First-principles data

Calculations on NbSSe [P3m1] (fixed MoSSe cell) with r2SCAN+D3(BJ) yield a density of electronic states g(E) within roughly 0.2 eV on either side of the Fermi level of 0.847 states/eV per atom.
With TM, we obtain for Mg4Sn3 [Immm] (at 2 GPa) a density of electronic states g(E) within roughly 0.2 eV on either side of the Fermi level of 0.401 states/eV per atom.
Calculations on NiAu2Sn4 [R-3m] with HSE12s yield a density of electronic states g(E) within roughly 0.2 eV on either side of the Fermi level of 0.353 states/eV per atom.
Calculations on AlCa2Ir2 [Immm] (+1.5% uniaxial deformation along [001]) with vdW-DF-C09 yield a density of electronic states g(E) within roughly 0.2 eV on either side of the Fermi level of 0.458 states/eV per atom.
With rev-vdW-DF2, we obtain for HfS2Se2Ti [P-3m1] (under biaxial strain of -1% in the (0001) plane) a density of electronic states g(E) within roughly 0.2 eV on either side of the Fermi level of 0.249 states/eV per atom, a strain energy of 2.001 meV/atom and an average in-plane stress (σxx + σyy)/2 (tensile > 0) of -1.354 GPa.
Calculations on Al2AsIn3N4 [Imm2] (under biaxial strain of +1.6% in the (001) plane) with SCAN yield a density of electronic states g(E) within roughly 0.2 eV on either side of the Fermi level of 0.081 states/eV per atom.
With PBEsol, we obtain for Al3HgIr4 [P4/mmm] a density of electronic states g(E) within roughly 0.2 eV on either side of the Fermi level of 0.299 states/eV per atom.
Calculations on AuRh4Sn3 [P4/mmm] with vdW-DF-cx yield a density of electronic states g(E) within roughly 0.2 eV on either side of the Fermi level of 0.426 states/eV per atom.
Calculations on AsCHf2 [P63/mmc] (under biaxial strain of -2% in the (0001) plane) with HISS yield a density of electronic states g(E) within roughly 0.2 eV on either side of the Fermi level of 0.365 states/eV per atom, a strain energy of 12.72 meV/atom and an average in-plane stress (σxx + σyy)/2 (tensile > 0) of -6.949 GPa.
With r2SCAN, we obtain for Ge2HfNiPt2 [P-4m2] a density of electronic states g(E) within roughly 0.2 eV on either side of the Fermi level of 0.519 states/eV per atom.
Calculations on Cu3O5Sr2 [Cmmm] with HSE06 yield a density of electronic states g(E) within roughly 0.2 eV on either side of the Fermi level of 0.251 states/eV per atom.
Calculations on Nb2NiRu5 [Pmmm] with r2SCAN yield a density of electronic states g(E) within roughly 0.2 eV on either side of the Fermi level of 0.887 states/eV per atom.
With WC, we obtain for NRu2 [I41/amd] a density of electronic states g(E) within roughly 0.2 eV on either side of the Fermi level of 1.246 states/eV per atom.
With PBEsol, we obtain for Mn4PbSi3Sr2 [Amm2] a density of electronic states g(E) within roughly 0.2 eV on either side of the Fermi level of 0.495 states/eV per atom, an electron spin polarization in an energy window around EF of 6.33 % and a maximum local spin moment of 2.018 μ_B.
Calculations on Mn2GeAl [P4/mmm] with HSE03 yield a density of electronic states g(E) within roughly 0.2 eV on either side of the Fermi level of 0.503 states/eV per atom, an electron spin polarization in an energy window around EF of -56.22 % and a maximum local spin moment of 3.205 μ_B.
With optB86b-vdW, we obtain for CrRhTe [Cmcm] (at 4 GPa) a density of electronic states g(E) within roughly 0.2 eV on either side of the Fermi level of 0.490 states/eV per atom.